First-principles data

ωB97M-V//PBE0-D3(BJ) predicts that gaseous HfI3 has a ground-state spin multiplicity of 2.
LAK on r2SCAN geometries predicts that an O atom (bonded to 3 In and 1 Zn; 3.67 Å from the defect) at an O vacancy holding one H (charge -1; as H on metal; the missing O was bonded to 1 In and 2 Ga; nearest metals Zn at 1.7 Å, In at 1.8 Å, In at 2.3 Å, In at 2.4 Å and Ga at 3.5 Å) in amorphous phase of In-Ga-Zn-O with 4:1:1 cation stoichiometry (remark: such values missed their lab check; a learned potential made the glass; metals trap two of the electrons, and in HSE06 such forms are almost never as stable as charge +1) has a quadrupole coupling C_Q of ¹⁷O of 1.97 MHz.
rev-vdW-DF2 predicts that the surface reaction CHCC_ads → CHC_ads + C_ads over Mo(111) (remark: not checked against measurements) has a reaction energy (each species adsorbed separately) of -0.22 eV.
RPBE at r2SCAN's lattice gives a C–vacancy defect pair (C_O–V_O) in alpha-Al2O3 (#167) (C1 geometry, q = 0) a mean distance from C to 3 Al neighbours (for the defect's C) of 1.868 Å.